Crystal & Case & Functional & Remark & Result \\
\hline
H$_{12}$Si$_{108}$ model of a-Si:H with 10% H & one N2 molecule & r2SCAN+rVV10 & not checked against measurements; a learned potential made the glass; for the intact gas, which may also react with the glass; may be too low, as a cell with no path isn't counted; in some cells the gas is partly an ion, which semilocal DFT favours & median permeation barrier over 3 cells (highest point on the lowest-barrier path through the glass, relative to the free gas) 2.55 eV; permeation barrier height ΔE‡ + ΔZPE (highest point of the easiest path through the glass minus the free gas, median of 3 cells) 2.60 eV; median E$_a$ for diffusion (highest transition state on the easiest route through the glass vs. the most stable site, n = 3 cells) 2.12 eV; E$_{top}$ − E$_{site}$ for diffusion, ZPE included (highest point of the easiest path through the glass above the lowest-energy site, 3-cell median) 2.13 eV \\
amorphous multicomponent oxide with In, Ga and Zn cations in a mole ratio of 2:1:1 & In atom (bonded to 6 O; to 5 O without the defect; 2.99 Å from the defect) at interstitial H (charge -1; as H on metal; nearest metals Ga at 1.8 Å, In at 2.1 Å, Zn at 2.6 Å, Zn at 2.7 Å and In at 3.0 Å) & r²SCAN & such values missed their lab check, which had only other elements; a learned potential made the glass; usually not the lowest form at this charge & ¹¹⁵In NQCC (C_Q) 242 MHz; asymmetry parameter η of the electric field gradient tensor 0.15 \\